Calculated properties

* bare amorphous HfO2, ligand transfer O* + Htfac → O-H* + tfac* (tfac = trifluoroacetylacetonate), which hands tfac to a top Hf atom (originally bonded to 5 O), 1.19 nm² cell: r2SCAN+rVV10 (remark: one patch of a glass that a learned potential made) equilibrium length of the newly formed O-Hf bond in the optimized product structure 2.15 angstrom, equilibrium length of the newly formed H-O bond in the optimized product structure 0.96 angstrom